DFT results

amorphous ZrO₂ network, reaction Zr-O + HBr → Zr-Br + H-O of one molecule with one Zr-O bond, at one 2.05 Å bond picked as typical, with the attacked Zr bonded to 7 O, and the leaving O to 3 Zr at angles of 98° and 140° to the bond / r2SCAN+rVV10 (remark: this method missed its lab check on reaction energies; a learned potential made the glass; other bonds change too; the search is unsure in glasses with a metal; the molecule falls apart with no barrier; the attacked bond doesn't fully break; includes a lasting rearrangement of the glass) / reaction free energy (25 °C, 1 bar of each gas): 2.70 eV / reaction free energy (400 °C, 1 bar of each gas): 3.34 eV / reaction free energy (900 °C, 1 bar of each gas): 4.16 eV
amorphous LaAlO3, reaction Al-O + HF → Al-F + H-O of one molecule with one Al-O bond, at one 1.77 Å bond picked as typical, with the attacked Al bonded to 4 O, and the leaving O to 1 Al and 3 La at angles of 98°, 101° and 139° to the bond / r2SCAN+rVV10 (remark: this method missed its lab check on reaction energies; a learned potential made the glass; other bonds change too; the search is unsure in glasses with a metal; the molecule falls apart with no barrier; the attacked bond doesn't fully break; includes a lasting rearrangement of the glass) / reaction free energy (25 °C, 1 bar of each gas): 0.25 eV / reaction free energy (400 °C, 1 bar of each gas): 0.84 eV / reaction free energy (900 °C, 1 bar of each gas): 1.60 eV